First-principles data

MoPt2GeSi2 [#26] was studied in r²SCAN, where its interband imaginary permittivity ε″ at 3 eV equals 17 and its interband imaginary permittivity ε″ at 5 eV equals 14.
praseodymium rhodium germanide (PrRhGe) [#62] was studied in r²SCAN, where its interband imaginary permittivity ε″ at 3 eV equals 10 and its interband imaginary permittivity ε″ at 5 eV equals 9.3.
Within r²SCAN, CaCu2Ga2 [I4/mmm] is found to have an interband imaginary permittivity ε″ at 0.5 eV of 49, an interband imaginary permittivity ε″ at 0.75 eV of 33, an interband imaginary permittivity ε″ at 1 eV of 23, an interband imaginary permittivity ε″ at 1.25 eV of 16, an interband imaginary permittivity ε″ at 1.5 eV of 16 and an interband imaginary permittivity ε″ at 2 eV of 12.
Within r²SCAN, calcium silver germanide (Ca2Ag2Ge) [#15] is found to have an interband imaginary permittivity ε″ at 3 eV of 7.9 and an interband imaginary permittivity ε″ at 5 eV of 4.5.
strontium yttrium antimonide (SrYSb) [#139] was studied in r²SCAN+rVV10, where its interband imaginary permittivity ε″ at 3 eV equals 10 and its interband imaginary permittivity ε″ at 5 eV equals 7.4.
the Zr-Ti-Cu compound ZrTiCu [#123] was studied in r²SCAN, where its interband imaginary permittivity ε″ at 3 eV equals 10 and its interband imaginary permittivity ε″ at 5 eV equals 8.4.
Within r²SCAN, Sc2Ir3Si [R-3m] is found to have an interband imaginary permittivity ε″ at 3 eV of 13 and an interband imaginary permittivity ε″ at 5 eV of 8.2.
Hf2S (dihafnium sulfide) [#164] was studied in r²SCAN, where its interband imaginary permittivity ε″ at 0.5 eV equals 20, its interband imaginary permittivity ε″ at 0.75 eV equals 22, its interband imaginary permittivity ε″ at 1 eV equals 22, its interband imaginary permittivity ε″ at 1.25 eV equals 22, its interband imaginary permittivity ε″ at 1.5 eV equals 21 and its interband imaginary permittivity ε″ at 2 eV equals 17.
Within r²SCAN, the Ca-Mg-Ag compound Ca4MgAg5 [#123] is found to have an interband imaginary permittivity ε″ at 0.5 eV of 19, an interband imaginary permittivity ε″ at 0.75 eV of 11, an interband imaginary permittivity ε″ at 1 eV of 11, an interband imaginary permittivity ε″ at 1.25 eV of 15, an interband imaginary permittivity ε″ at 1.5 eV of 15 and an interband imaginary permittivity ε″ at 2 eV of 8.5.
Mg5GaSn [P4/mmm] was studied in r²SCAN, where its interband imaginary permittivity ε″ at 0.5 eV equals 17, its interband imaginary permittivity ε″ at 0.75 eV equals 17, its interband imaginary permittivity ε″ at 1 eV equals 29, its interband imaginary permittivity ε″ at 1.25 eV equals 26, its interband imaginary permittivity ε″ at 1.5 eV equals 32 and its interband imaginary permittivity ε″ at 2 eV equals 49.
Within r²SCAN, yttrium gold silicide (Y3Au4Si4) [#71] is found to have an interband imaginary permittivity ε″ at 0.5 eV of 42, an interband imaginary permittivity ε″ at 0.75 eV of 17, an interband imaginary permittivity ε″ at 1 eV of 21, an interband imaginary permittivity ε″ at 1.25 eV of 21, an interband imaginary permittivity ε″ at 1.5 eV of 24 and an interband imaginary permittivity ε″ at 2 eV of 20.
Within r²SCAN, titanium gold gallium nitride (Ti4AuGaN2) [#187] is found to have an interband imaginary permittivity ε″ at 3 eV of 14 and an interband imaginary permittivity ε″ at 5 eV of 11.
YCu2 [Imma] was studied in r²SCAN, where its interband imaginary permittivity ε″ at 3 eV equals 10 and its interband imaginary permittivity ε″ at 5 eV equals 5.1.
the Ca-Rh-Ga compound Ca3Rh7Ga2 [#166] was studied in r²SCAN, where its interband imaginary permittivity ε″ at 3 eV equals 9.1 and its interband imaginary permittivity ε″ at 5 eV equals 6.0.
the Fe-Co-Al compound FeCoAl2 [#51] was studied in r²SCAN, where its interband imaginary permittivity ε″ at 0.5 eV equals 44, its interband imaginary permittivity ε″ at 0.75 eV equals 27, its interband imaginary permittivity ε″ at 1 eV equals 24, its interband imaginary permittivity ε″ at 1.25 eV equals 26, its interband imaginary permittivity ε″ at 1.5 eV equals 19 and its interband imaginary permittivity ε″ at 2 eV equals 18.
Within r²SCAN, zirconium ruthenium phosphide (Zr2Ru12P7) [#174] is found to have an interband imaginary permittivity ε″ at 3 eV of 20 and an interband imaginary permittivity ε″ at 5 eV of 13.
the Sc-Mg-Pt compound Sc3MgPt2 [#123] was studied in r²SCAN, where its interband imaginary permittivity ε″ at 3 eV equals 5.1 and its interband imaginary permittivity ε″ at 5 eV equals 12.
the Sr-Pd-Al compound SrPd2Al9 [#191] was studied in r²SCAN, where its interband imaginary permittivity ε″ at 0.5 eV equals 72, its interband imaginary permittivity ε″ at 0.75 eV equals 35, its interband imaginary permittivity ε″ at 1 eV equals 25, its interband imaginary permittivity ε″ at 1.25 eV equals 26, its interband imaginary permittivity ε″ at 1.5 eV equals 34 and its interband imaginary permittivity ε″ at 2 eV equals 42.
Within r²SCAN, the Au-Zn-Ga compound AuZn2Ga8 [#12] is found to have an interband imaginary permittivity ε″ at 3 eV of 16 and an interband imaginary permittivity ε″ at 5 eV of 3.4.
the Pt-Au compound PtAu5 [#65] was studied in r²SCAN, where its interband imaginary permittivity ε″ at 0.5 eV equals 44, its interband imaginary permittivity ε″ at 0.75 eV equals 24, its interband imaginary permittivity ε″ at 1 eV equals 22, its interband imaginary permittivity ε″ at 1.25 eV equals 15, its interband imaginary permittivity ε″ at 1.5 eV equals 15 and its interband imaginary permittivity ε″ at 2 eV equals 12.
magnesium nickel silicide (MgNi2Si) [#194] was studied in r²SCAN, where its interband imaginary permittivity ε″ at 3 eV equals 8.0 and its interband imaginary permittivity ε″ at 5 eV equals 5.6.
the Mg-Cu-Ga compound Mg5Cu2Ga5 [#12] was studied in r²SCAN, where its interband imaginary permittivity ε″ at 3 eV equals 12 and its interband imaginary permittivity ε″ at 5 eV equals 3.4.
Within r²SCAN, CuPd3Se6 [R3] is found to have an interband imaginary permittivity ε″ at 3 eV of 8.7 and an interband imaginary permittivity ε″ at 5 eV of 3.0.
the La-Ti-Pd compound La2TiPd9 [#123] was studied in r²SCAN, where its interband imaginary permittivity ε″ at 3 eV equals 22 and its interband imaginary permittivity ε″ at 5 eV equals 11.